Relaxed structures from a DFT study of Ru on Pt's site at the 1/2⟨110⟩ 60° dislocation in Pt (Fm-3m)

They can include metastable forms and reference structures, such as a clean host or a free molecule. Learned potentials proposed many of the starting structures, and made any amorphous part.

The defect in the dipole's cell (Pt629Ru), relaxed in PBEsol with the first 432 atoms held:
630
Lattice="42.2779 0 -0.6929 1.1936 27.1104 0.6847 0 0 8.3149" pbc="T T T"
Pt 24.826 0.915 -0.37
Pt 29.762 0.766 -0.285
Pt 19.886 1.14 -0.294
Pt 26.504 3.087 -0.287
Pt 14.929 1.365 -0.198
Pt 28.166 5.28 -0.194
Pt 23.306 5.441 -0.23
Pt 25.012 7.633 -0.173
Pt 31.406 2.979 -0.138
Pt 41.211 3.319 -0.053
Pt 34.724 0.798 -0.013
Pt 39.685 1.034 0.012
Pt 36.293 3.096 -0.031
Pt 23.578 12.271 -0.046
Pt 20.491 14.74 0.061
Pt 22.11 16.962 0.119
Pt 6.497 8.136 0.16
Pt 23.827 19.183 0.162
Pt 19.104 19.406 0.208
Pt 25.807 21.382 0.175
Pt 20.867 21.591 0.25
Pt 27.601 23.53 0.167
Pt 29.29 25.69 0.233
Pt 3.283 10.302 0.276
Pt 22.611 23.738 0.27
Pt 24.325 25.874 0.278
Pt 1.832 7.935 0.397
Pt 19.376 26.111 0.375
Pt 3.902 3.552 0.641
Pt 0.425 5.613 0.55
Pt 34.325 25.638 0.584
Pt 2.385 1.282 0.67
Pt 5.384 5.79 0.67
Pt 7.409 1.505 0.841
Pt 42.799 23.824 0.782
Pt 39.347 25.862 0.753
Pt 27.291 0.828 1.023
Pt 22.359 1.022 1.047
Pt 17.409 1.259 1.143
Pt 24.053 3.176 1.091
Pt 12.444 1.446 1.191
Pt 28.954 3.017 1.151
Pt 19.124 3.394 1.151
Pt 9.064 3.68 1.159
Pt 25.738 5.352 1.16
Pt 20.866 5.542 1.173
Pt 15.929 5.752 1.247
Pt 22.625 7.728 1.214
Pt 32.248 0.738 1.261
Pt 33.849 3.011 1.324
Pt 14.135 3.605 1.255
Pt 10.762 5.854 1.346
Pt 17.899 7.949 1.26
Pt 13.284 8.148 1.343
Pt 24.306 9.941 1.27
Pt 19.616 10.17 1.302
Pt 37.2 0.908 1.405
Pt 42.171 1.156 1.377
Pt 38.747 3.204 1.353
Pt 8.763 8.133 1.436
Pt 14.958 10.408 1.369
Pt 21.236 12.392 1.36
Pt 16.558 12.638 1.411
Pt 22.828 14.614 1.423
Pt 2.049 26.11 1.411
Pt 7.009 26.345 1.436
Pt 10.299 10.499 1.458
Pt 11.866 12.784 1.473
Pt 18.149 14.861 1.467
Pt 13.451 15.044 1.499
Pt 8.742 15.061 1.545
Pt 19.773 17.083 1.526
Pt 15.062 17.283 1.539
Pt 10.327 17.362 1.539
Pt 7.154 19.589 1.536
Pt 3.893 21.74 1.505
Pt 8.726 21.892 1.52
Pt 5.439 24.047 1.453
Pt 5.625 10.413 1.583
Pt 7.17 12.741 1.56
Pt 4.032 14.919 1.631
Pt 5.595 17.263 1.58
Pt 21.477 19.298 1.577
Pt 2.381 19.417 1.591
Pt 16.719 19.502 1.596
Pt 11.931 19.631 1.558
Pt 23.322 21.483 1.603
Pt 13.566 21.857 1.617
Pt 25.098 23.625 1.606
Pt 10.327 24.161 1.561
Pt 26.805 25.769 1.621
Pt 4.186 8.041 1.68
Pt 18.426 21.693 1.653
Pt 20.14 23.853 1.695
Pt 15.229 24.049 1.711
Pt 31.791 25.648 1.723
Pt 21.849 25.993 1.715
Pt 11.971 26.372 1.709
Pt 16.908 26.219 1.792
Pt 2.878 5.714 1.933
Pt 1.406 3.435 2.005
Pt 4.893 1.414 2.082
Pt 36.84 25.73 2.113
Pt 41.839 25.987 2.124
Pt 6.46 3.672 2.175
Pt 24.826 0.915 2.402
Pt 29.762 0.766 2.487
Pt 19.886 1.14 2.478
Pt 9.943 1.492 2.474
Pt 26.504 3.087 2.484
Pt 21.594 3.28 2.498
Pt 23.306 5.441 2.541
Pt 14.929 1.365 2.573
Pt 31.406 2.979 2.634
Pt 16.637 3.508 2.587
Pt 28.166 5.28 2.577
Pt 18.411 5.65 2.59
Pt 8.079 5.824 2.644
Pt 25.012 7.633 2.599
Pt 20.252 7.835 2.617
Pt 36.293 3.096 2.741
Pt 41.211 3.319 2.719
Pt 11.615 3.668 2.662
Pt 13.394 5.828 2.683
Pt 15.576 8.061 2.684
Pt 21.955 10.049 2.667
Pt 17.285 10.295 2.717
Pt 23.578 12.271 2.726
Pt 34.724 0.798 2.759
Pt 39.685 1.034 2.783
Pt 11.017 8.177 2.773
Pt 12.629 10.482 2.798
Pt 18.898 12.518 2.77
Pt 14.214 12.732 2.826
Pt 20.491 14.74 2.833
Pt 2.986 23.939 2.84
Pt 4.534 26.236 2.789
Pt 6.497 8.136 2.932
Pt 7.97 10.47 2.898
Pt 9.519 12.784 2.899
Pt 15.803 14.967 2.87
Pt 11.096 15.078 2.904
Pt 22.11 16.962 2.891
Pt 17.423 17.193 2.923
Pt 7.96 17.331 2.938
Pt 12.695 17.344 2.923
Pt 23.827 19.183 2.934
Pt 4.767 19.512 2.939
Pt 9.541 19.634 2.925
Pt 25.807 21.382 2.947
Pt 1.466 21.637 2.916
Pt 6.312 21.83 2.886
Pt 11.142 21.902 2.95
Pt 27.601 23.53 2.939
Pt 7.883 24.131 2.87
Pt 9.486 26.403 2.935
Pt 3.283 10.302 3.048
Pt 4.817 12.664 3.001
Pt 6.387 15.004 2.968
Pt 3.231 17.173 3.01
Pt 19.104 19.406 2.98
Pt 14.325 19.58 2.967
Pt 20.867 21.591 3.021
Pt 15.994 21.783 3.035
Pt 22.611 23.738 3.042
Pt 12.779 24.121 3.044
Pt 29.29 25.69 3.004
Pt 24.325 25.874 3.05
Pt 17.681 23.958 3.103
Pt 19.376 26.111 3.147
Pt 1.832 7.935 3.169
Pt 14.443 26.308 3.173
Pt 0.425 5.613 3.322
Pt 2.385 1.282 3.441
Pt 3.902 3.552 3.412
Pt 5.385 5.79 3.442
Pt 34.325 25.638 3.356
Pt 39.347 25.862 3.524
Pt 7.409 1.505 3.613
Pt 42.799 23.824 3.553
Pt 27.291 0.828 3.794
Pt 22.359 1.022 3.818
Pt 17.409 1.259 3.915
Pt 28.954 3.017 3.923
Pt 24.053 3.176 3.863
Pt 19.124 3.394 3.923
Pt 9.064 3.68 3.931
Pt 25.738 5.352 3.931
Pt 20.866 5.543 3.944
Pt 32.248 0.738 4.032
Pt 12.444 1.446 3.963
Pt 14.135 3.605 4.027
Pt 15.929 5.752 4.018
Pt 22.625 7.728 3.986
Pt 17.9 7.949 4.032
Pt 24.306 9.941 4.042
Pt 42.171 1.156 4.149
Pt 33.849 3.011 4.096
Pt 38.747 3.204 4.125
Pt 10.763 5.854 4.118
Pt 13.284 8.148 4.114
Pt 19.616 10.17 4.074
Pt 14.958 10.408 4.14
Pt 21.236 12.392 4.132
Pt 37.2 0.908 4.177
Pt 8.763 8.133 4.208
Pt 10.299 10.499 4.23
Pt 16.558 12.638 4.183
Pt 11.866 12.784 4.245
Pt 22.828 14.614 4.195
Pt 18.149 14.861 4.239
Pt 5.439 24.047 4.225
Pt 2.049 26.11 4.182
Pt 7.009 26.345 4.208
Pt 7.17 12.741 4.331
Pt 13.451 15.044 4.271
Pt 8.742 15.061 4.316
Pt 19.773 17.083 4.298
Pt 15.062 17.283 4.311
Pt 10.327 17.362 4.311
Pt 21.477 19.298 4.349
Pt 7.153 19.589 4.308
Pt 11.931 19.631 4.33
Pt 3.893 21.74 4.277
Pt 8.726 21.892 4.292
Pt 10.327 24.161 4.332
Pt 5.625 10.413 4.355
Pt 4.032 14.919 4.403
Pt 5.595 17.263 4.352
Pt 2.381 19.417 4.362
Pt 16.719 19.502 4.367
Pt 23.322 21.483 4.375
Pt 18.426 21.693 4.425
Pt 13.566 21.857 4.389
Pt 25.097 23.625 4.377
Pt 26.805 25.769 4.392
Pt 4.186 8.041 4.452
Pt 20.14 23.853 4.467
Pt 15.229 24.049 4.482
Pt 31.791 25.648 4.495
Pt 21.849 25.992 4.487
Pt 11.971 26.372 4.48
Pt 16.908 26.219 4.564
Pt 2.878 5.714 4.705
Pt 1.406 3.435 4.777
Pt 4.894 1.414 4.854
Pt 6.46 3.672 4.947
Pt 36.84 25.729 4.884
Pt 41.839 25.987 4.895
Pt 24.826 0.915 5.174
Pt 19.886 1.14 5.25
Pt 9.943 1.492 5.246
Pt 29.762 0.766 5.259
Pt 14.929 1.365 5.345
Pt 26.504 3.087 5.256
Pt 21.594 3.28 5.27
Pt 28.166 5.28 5.349
Pt 23.306 5.441 5.313
Pt 31.406 2.979 5.406
Pt 16.638 3.508 5.359
Pt 11.615 3.668 5.433
Pt 18.412 5.65 5.362
Pt 8.079 5.824 5.416
Pt 25.012 7.633 5.37
Pt 20.252 7.835 5.389
Pt 21.955 10.049 5.439
Pt 34.724 0.798 5.53
Pt 36.293 3.096 5.513
Pt 41.211 3.319 5.491
Pt 13.394 5.828 5.455
Pt 15.576 8.061 5.456
Pt 11.017 8.177 5.545
Pt 17.285 10.295 5.489
Pt 23.578 12.271 5.498
Pt 18.898 12.518 5.542
Pt 39.685 1.034 5.555
Pt 12.629 10.482 5.569
Pt 14.214 12.732 5.597
Pt 20.491 14.74 5.604
Pt 15.803 14.967 5.641
Pt 2.986 23.939 5.612
Pt 7.883 24.131 5.642
Pt 4.534 26.236 5.56
Pt 6.497 8.136 5.703
Pt 7.97 10.47 5.67
Pt 9.519 12.784 5.67
Pt 6.387 15.004 5.739
Pt 11.096 15.078 5.675
Pt 22.11 16.962 5.663
Pt 17.423 17.193 5.695
Pt 7.96 17.331 5.71
Pt 12.695 17.344 5.695
Pt 23.827 19.183 5.705
Pt 4.767 19.512 5.711
Pt 9.541 19.634 5.697
Pt 14.325 19.58 5.739
Pt 25.806 21.382 5.718
Pt 1.465 21.637 5.688
Pt 6.312 21.83 5.658
Pt 11.142 21.902 5.722
Pt 27.6 23.529 5.711
Pt 9.486 26.403 5.706
Pt 3.283 10.302 5.819
Pt 4.817 12.664 5.772
Pt 3.231 17.173 5.782
Pt 19.104 19.406 5.751
Pt 20.867 21.591 5.793
Pt 15.994 21.783 5.807
Pt 22.61 23.738 5.813
Pt 12.779 24.121 5.815
Pt 29.29 25.69 5.776
Pt 24.325 25.874 5.822
Pt 1.832 7.935 5.94
Pt 17.68 23.958 5.875
Pt 19.376 26.111 5.919
Pt 14.443 26.308 5.944
Pt 0.425 5.613 6.093
Pt 34.325 25.638 6.127
Pt 2.385 1.282 6.213
Pt 3.902 3.552 6.184
Pt 5.385 5.79 6.213
Pt 42.799 23.824 6.325
Pt 39.347 25.862 6.296
Pt 7.409 1.505 6.384
Pt 27.291 0.828 6.566
Pt 22.359 1.022 6.59
Pt 24.053 3.176 6.634
Pt 17.409 1.259 6.687
Pt 12.444 1.446 6.735
Pt 28.954 3.017 6.695
Pt 19.124 3.394 6.695
Pt 9.064 3.68 6.702
Pt 25.738 5.352 6.703
Pt 20.866 5.543 6.716
Pt 32.248 0.738 6.804
Pt 14.135 3.605 6.798
Pt 15.929 5.752 6.79
Pt 22.625 7.728 6.758
Pt 17.9 7.949 6.803
Pt 24.306 9.941 6.814
Pt 19.616 10.17 6.846
Pt 37.2 0.908 6.948
Pt 42.171 1.156 6.921
Pt 33.849 3.011 6.867
Pt 38.747 3.204 6.897
Pt 10.762 5.854 6.889
Pt 13.284 8.148 6.886
Pt 14.958 10.408 6.912
Pt 21.236 12.392 6.904
Pt 8.763 8.133 6.98
Pt 10.299 10.499 7.002
Pt 16.558 12.638 6.954
Pt 11.866 12.784 7.017
Pt 22.828 14.614 6.966
Pt 18.149 14.861 7.011
Pt 13.451 15.044 7.042
Pt 3.893 21.74 7.048
Pt 5.439 24.047 6.996
Pt 2.049 26.11 6.954
Pt 7.009 26.345 6.979
Pt 5.625 10.413 7.126
Pt 7.17 12.741 7.103
Pt 8.742 15.061 7.088
Pt 19.773 17.083 7.07
Pt 5.595 17.263 7.123
Pt 15.062 17.283 7.083
Pt 10.327 17.362 7.083
Pt 21.477 19.298 7.12
Pt 2.381 19.417 7.134
Pt 16.719 19.502 7.139
Pt 7.153 19.589 7.08
Pt 11.931 19.631 7.101
Pt 23.322 21.483 7.147
Pt 8.726 21.892 7.063
Pt 25.097 23.625 7.149
Pt 10.327 24.161 7.104
Pt 4.186 8.041 7.224
Pt 4.032 14.919 7.174
Pt 18.426 21.693 7.196
Pt 13.566 21.857 7.16
Pt 20.14 23.853 7.239
Pt 26.805 25.769 7.164
Pt 15.229 24.049 7.254
Pt 31.791 25.648 7.266
Pt 21.849 25.992 7.259
Pt 16.908 26.219 7.336
Pt 11.971 26.372 7.252
Pt 1.406 3.435 7.549
Pt 2.878 5.714 7.477
Pt 4.893 1.414 7.625
Pt 6.46 3.672 7.718
Pt 36.84 25.729 7.656
Pt 41.839 25.987 7.667
Pt 9.943 1.492 8.018
Pt 21.594 3.28 8.042
Pt 16.637 3.508 8.131
Pt 18.411 5.65 8.134
Pt 11.615 3.668 8.205
Pt 8.079 5.824 8.187
Pt 13.393 5.828 8.227
Pt 20.252 7.835 8.16
Pt 15.576 8.061 8.227
Pt 21.955 10.049 8.211
Pt 11.017 8.177 8.317
Pt 17.285 10.295 8.261
Pt 12.629 10.482 8.341
Pt 18.898 12.518 8.314
Pt 4.533 26.236 8.332
Pt 7.97 10.47 8.442
Pt 14.214 12.732 8.369
Pt 9.519 12.784 8.442
Pt 15.803 14.967 8.413
Pt 11.096 15.078 8.447
Pt 6.312 21.83 8.429
Pt 2.986 23.939 8.384
Pt 7.883 24.131 8.414
Pt 4.817 12.664 8.544
Pt 6.387 15.004 8.511
Pt 17.423 17.193 8.467
Pt 7.96 17.331 8.482
Pt 12.695 17.344 8.467
Pt 4.767 19.512 8.483
Pt 9.541 19.634 8.468
Pt 14.325 19.58 8.511
Pt 1.465 21.637 8.46
Pt 11.142 21.902 8.493
Pt 9.485 26.403 8.478
Pt 3.231 17.173 8.554
Pt 15.994 21.783 8.578
Pt 17.68 23.958 8.647
Pt 12.779 24.121 8.587
Pt 14.443 26.308 8.716
Pt 40.86 10.073 -0.264
Pt 42.398 12.443 -0.334
Pt 39.253 14.582 -0.257
Pt 39.348 7.725 -0.169
Pt 36.134 9.892 -0.159
Pt 37.703 12.22 -0.209
Pt 33.007 5.253 -0.098
Pt 37.837 5.405 -0.083
Pt 29.8 7.508 -0.135
Pt 34.577 7.561 -0.115
Pt 31.409 9.79 -0.118
Pt 26.669 9.854 -0.117
Pt 28.281 12.095 -0.078
Pt 33.002 12.114 -0.125
Pt 29.867 14.358 -0.055
Ru 34.554 14.406 -0.138
Pt 25.17 14.496 0.01
Pt 31.423 16.645 -0.041
Pt 32.962 18.995 -0.021
Pt 26.768 16.726 0.052
Pt 28.44 18.988 0.077
Pt 30.986 21.285 0.075
Pt 32.676 23.461 0.271
Pt 36.347 21.344 0.758
Pt 37.828 23.589 0.782
Pt 41.305 21.53 0.871
Pt 39.894 19.206 1.022
Pt 40.051 12.328 1.118
Pt 41.603 14.701 1.062
Pt 38.437 16.836 1.143
Pt 30.591 5.238 1.245
Pt 27.406 7.557 1.227
Pt 41.733 7.829 1.162
Pt 38.499 9.969 1.184
Pt 35.338 12.169 1.214
Pt 36.887 14.473 1.183
Pt 35.419 5.316 1.307
Pt 40.266 5.506 1.277
Pt 32.191 7.513 1.267
Pt 36.962 7.636 1.254
Pt 29.038 9.795 1.27
Pt 33.772 9.825 1.253
Pt 30.638 12.066 1.288
Pt 25.927 12.168 1.324
Pt 32.231 14.358 1.275
Pt 33.765 16.645 1.277
Pt 35.23 18.994 1.252
Pt 27.517 14.404 1.367
Pt 29.097 16.656 1.395
Pt 30.706 18.964 1.418
Pt 24.441 16.838 1.475
Pt 26.15 19.072 1.508
Pt 28.347 21.309 1.509
Pt 30.123 23.47 1.533
Pt 33.656 21.31 1.562
Pt 0.936 10.184 1.743
Pt 2.468 12.557 1.679
Pt 0.867 17.069 1.684
Pt 35.274 23.469 2.022
Pt 40.325 23.708 2.188
Pt 42.272 19.314 2.337
Pt 38.853 21.428 2.26
Pt 42.399 12.442 2.438
Pt 40.788 16.957 2.448
Pt 40.859 10.074 2.509
Pt 39.252 14.585 2.514
Pt 37.54 19.103 2.508
Pt 29.801 7.508 2.636
Pt 39.348 7.725 2.603
Pt 36.132 9.89 2.612
Pt 32.985 12.079 2.649
Pt 37.694 12.227 2.562
Pt 34.56 14.4 2.608
Pt 36.105 16.732 2.611
Pt 33.007 5.251 2.673
Pt 37.838 5.402 2.688
Pt 34.578 7.559 2.656
Pt 31.403 9.778 2.654
Pt 26.668 9.853 2.654
Pt 28.28 12.095 2.694
Pt 29.869 14.353 2.715
Pt 31.432 16.635 2.728
Pt 32.962 18.993 2.748
Pt 25.167 14.496 2.78
Pt 26.768 16.726 2.823
Pt 28.44 18.988 2.849
Pt 30.98 21.284 2.847
Pt 32.674 23.46 3.042
Pt 1.68 14.815 3.075
Pt 36.349 21.352 3.53
Pt 41.306 21.53 3.643
Pt 37.832 23.591 3.553
Pt 41.612 14.703 3.833
Pt 39.896 19.208 3.794
Pt 41.733 7.829 3.934
Pt 40.048 12.332 3.888
Pt 38.445 16.843 3.915
Pt 30.591 5.237 4.016
Pt 40.265 5.506 4.049
Pt 32.191 7.507 4.04
Pt 27.405 7.557 3.999
Pt 36.964 7.628 4.026
Pt 29.034 9.794 4.042
Pt 33.769 9.811 4.026
Pt 38.495 9.971 3.955
Pt 35.337 12.147 3.999
Pt 36.902 14.483 3.967
Pt 35.226 19.009 4.027
Pt 35.419 5.314 4.079
Pt 30.631 12.06 4.06
Pt 25.926 12.167 4.095
Pt 27.509 14.404 4.138
Pt 32.216 14.352 4.06
Pt 33.762 16.665 4.061
Pt 29.099 16.651 4.164
Pt 24.441 16.837 4.247
Pt 30.707 18.959 4.188
Pt 26.149 19.072 4.28
Pt 28.346 21.309 4.281
Pt 33.662 21.317 4.333
Pt 30.122 23.47 4.305
Pt 0.936 10.184 4.514
Pt 2.467 12.558 4.451
Pt 0.868 17.07 4.455
Pt 35.278 23.472 4.795
Pt 38.852 21.428 5.033
Pt 40.325 23.708 4.96
Pt 42.273 19.314 5.109
Pt 42.398 12.442 5.208
Pt 40.789 16.957 5.221
Pt 40.859 10.074 5.279
Pt 37.693 12.229 5.336
Pt 39.252 14.585 5.287
Pt 37.54 19.101 5.279
Pt 33.006 5.252 5.446
Pt 29.8 7.508 5.408
Pt 34.578 7.559 5.429
Pt 39.349 7.725 5.374
Pt 31.403 9.778 5.426
Pt 26.668 9.853 5.427
Pt 36.132 9.891 5.386
Pt 32.984 12.079 5.416
Pt 34.553 14.405 5.428
Pt 36.104 16.732 5.376
Pt 37.838 5.402 5.462
Pt 28.28 12.096 5.466
Pt 29.869 14.354 5.488
Pt 31.431 16.638 5.503
Pt 32.959 18.999 5.523
Pt 25.168 14.496 5.555
Pt 26.768 16.726 5.594
Pt 28.44 18.988 5.62
Pt 30.984 21.285 5.617
Pt 1.68 14.815 5.849
Pt 32.675 23.46 5.814
Pt 36.346 21.344 6.304
Pt 37.829 23.589 6.325
Pt 41.305 21.529 6.415
Pt 41.604 14.701 6.605
Pt 39.894 19.206 6.566
Pt 41.733 7.829 6.705
Pt 38.499 9.969 6.724
Pt 40.05 12.328 6.658
Pt 38.439 16.836 6.688
Pt 30.591 5.238 6.788
Pt 40.266 5.507 6.821
Pt 32.191 7.512 6.813
Pt 27.406 7.557 6.77
Pt 36.962 7.637 6.797
Pt 29.038 9.796 6.815
Pt 33.771 9.824 6.799
Pt 30.638 12.067 6.832
Pt 35.334 12.172 6.784
Pt 32.23 14.361 6.845
Pt 36.887 14.476 6.752
Pt 33.761 16.644 6.841
Pt 35.229 18.991 6.799
Pt 35.419 5.316 6.851
Pt 25.927 12.168 6.867
Pt 27.517 14.404 6.909
Pt 29.097 16.657 6.935
Pt 24.441 16.838 7.019
Pt 30.706 18.965 6.96
Pt 26.15 19.072 7.052
Pt 28.348 21.309 7.052
Pt 33.659 21.311 7.104
Pt 30.123 23.47 7.077
Pt 2.468 12.557 7.222
Pt 0.867 17.069 7.227
Pt 0.936 10.184 7.286
Pt 35.275 23.469 7.566
Pt 40.326 23.709 7.731
Pt 38.852 21.428 7.803
Pt 42.272 19.313 7.88
Pt 40.787 16.957 7.992
Pt 37.539 19.091 8.053
Pt 36.088 16.696 8.152
Pt 1.677 14.815 8.619
